We ran HSE06 on germanium at a substitutional site in silicon (with the pure elements as reservoirs) (remark: not checked against measurements) and found that its formation energy with the Fermi level at midgap is 0.04 eV, its favored charge state for the Fermi level at the gap center is 0.00 e and its formation energy at the VBM for charge state 0 is 0.04 eV.

When interstitial W in Si2ON2 (space group Cmc21) (with the pure elements as reservoirs) is calculated with r²SCAN with HSE06 band edges (remark: a lower state may be missing; not checked against measurements), the formation energy with the Fermi level at midgap is 7.81 eV and the favored charge state for the Fermi level at the gap center is 0.00 e.

When sodium on the yttrium site in YAG (YAG) (with the pure elements as reservoirs) is calculated with HSE06 (remark: a hybrid suits this metal reservoir poorly; not checked against measurements), the formation energy with the Fermi level at midgap is 6.59 eV, the favored charge state for the Fermi level at the gap center is -2 e, the formation energy at the VBM for charge state -1 is 11.53 eV and the formation energy at the VBM for charge state -2 is 12.89 eV.

When interstitial aluminum in gallium antimonide (with the pure elements as reservoirs) is calculated with HSE06 (remark: an unsure finite-size correction; a lower state may be missing; not checked against measurements), the formation energy with the Fermi level at midgap is 2.25 eV, the favored charge state for the Fermi level at the gap center is 1 e and the formation energy at the VBM for charge state +1 is 1.81 eV.

We ran HSE06 on bromine on the oxygen site in zirconium silicate (space group No. 141) (with the pure elements as reservoirs) (remark: not checked against measurements) and found that its formation energy with the Fermi level at midgap is 6.29 eV, its favored charge state for the Fermi level at the gap center is 1 e, its formation energy at the VBM for charge state +1 is 3.06 eV and its formation energy at the VBM for charge state -1 is 12.86 eV.

When interstitial Pt in zinc-blende InP (space group F-43m) (with the pure elements as reservoirs) is calculated with r²SCAN+rVV10 with HSE06 band edges (remark: a lower state may be missing; not checked against measurements), the formation energy with the Fermi level at midgap is 1.46 eV and the favored charge state for the Fermi level at the gap center is 0.00 e.

When interstitial arsenic in indium antimonide (with the pure elements as reservoirs) is calculated with HSE06 (remark: an unsure finite-size correction; a lower state may be missing; not checked against measurements), the formation energy with the Fermi level at midgap is 2.15 eV, the favored charge state for the Fermi level at the gap center is 1 e and the formation energy at the VBM for charge state +1 is 1.97 eV.

We ran rev-vdW-DF2 with HSE06 band edges on Ta on Ge's site in alpha-GeSe (space group Pnma) (with the pure elements as reservoirs) (remark: not checked against measurements) and found that its formation energy with the Fermi level at midgap is 1.52 eV and its favored charge state for the Fermi level at the gap center is 1 e.

When lanthanum on the zirconium site in monoclinic zirconia (space group No. 14) (with the pure elements as reservoirs) is calculated with r²SCAN with HSE06 band edges (remark: not checked against measurements), the formation energy with the Fermi level at midgap is 2.24 eV and the favored charge state for the Fermi level at the gap center is -1 e.

When Si on Hf's site in HfZrO4 (space group P-1) (an ordered alloy, with the pure elements as reservoirs) is calculated with rev-vdW-DF2 with HSE06 band edges (remark: not checked against measurements), the formation energy with the Fermi level at midgap is 4.56 eV and the favored charge state for the Fermi level at the gap center is 0.00 e.

We ran r²SCAN+rVV10 with HSE06 band edges on interstitial aluminum in gamma-indium monoselenide (space group No. 160) (with the pure elements as reservoirs) (remark: a lower state may be missing; the guest may have taken a host atom's site; not checked against measurements) and found that its formation energy with the Fermi level at midgap is 0.59 eV and its favored charge state for the Fermi level at the gap center is 1 e.

When platinum on the germanium site in GeSi3 (space group No. 115) (an ordered alloy, with the pure elements as reservoirs) is calculated with HSE06 (remark: a hybrid suits this metal reservoir poorly; not checked against measurements), the formation energy with the Fermi level at midgap is 0.21 eV, the favored charge state for the Fermi level at the gap center is 0.00 e, the formation energy at the VBM for charge state +1 is 0.07 eV, the formation energy at the VBM for charge state 0 is 0.21 eV and the formation energy at the VBM for charge state -1 is 1.05 eV.

When interstitial boron in rhombohedral barium titanate (space group No. 160) (with the pure elements as reservoirs) is calculated with HSE06 (remark: a lower state may be missing; not checked against measurements), the formation energy with the Fermi level at midgap is -1.69 eV, the favored charge state for the Fermi level at the gap center is 3 e and the formation energy at the VBM for charge state +3 is -8.12 eV.

When interstitial boron in molybdenite (molybdenum disulfide) (space group No. 194) (with the pure elements as reservoirs) is calculated with HSE06 (remark: a lower state may be missing; not checked against measurements), the formation energy with the Fermi level at midgap is 3.41 eV, the favored charge state for the Fermi level at the gap center is -1 e, the formation energy at the VBM for charge state +3 is 2.95 eV, the formation energy at the VBM for charge state +1 is 3.06 eV and the formation energy at the VBM for charge state -1 is 4.14 eV.

We ran r²SCAN with HSE06 band edges on Rh on Zn's site in ZnInGaO4 (space group R3m) (with the pure elements as reservoirs) (remark: not checked against measurements) and found that its formation energy with the Fermi level at midgap is 2.55 eV and its favored charge state for the Fermi level at the gap center is 1 e.

We ran HSE06 on titanium on the aluminum site in Al7BN8 (space group No. 8) (an ordered alloy, on the 4b site with 4 N neighbours at a mean 1.90 Å, with the pure elements as reservoirs) (remark: a hybrid suits this metal reservoir poorly; not checked against measurements) and found that its formation energy with the Fermi level at midgap is 0.19 eV, its favored charge state for the Fermi level at the gap center is 1 e, its formation energy at the VBM for charge state +1 is -2.34 eV, its formation energy at the VBM for charge state 0 is 0.79 eV, its formation energy at the VBM for charge state -1 is 5.17 eV and its formation energy at the VBM for charge state -2 is 9.82 eV.